LDA gives the (0001) surface of Ba3RuN3 [P63/m] (5.5 Å film) a density of states within about 0.2 eV of the Fermi level of 1.220 states/eV per atom.

r2SCAN gives the (110) surface of WCr3 [Fm-3m] (10.3 Å film) a density of states within about 0.2 eV of the Fermi level of 0.825 states/eV per atom.

r2SCAN gives a (101) film of ZrTiAg (around 10 angstroms thick, outermost silver swapped out for zinc) a density of states within about 0.2 eV of the Fermi level of 0.850 states/eV per atom, a spin polarisation near the Fermi level of 10.14 % and a largest spin moment on one atom of 1.057 μB.

PBEsol predicts that a CuZn$_{3}$Ga(010) slab [#63] (t$_{film}$ = 11.5 Å) (remark: doubtful) has a density of states within about 0.2 eV of the Fermi level of 0.331 states/eV per atom.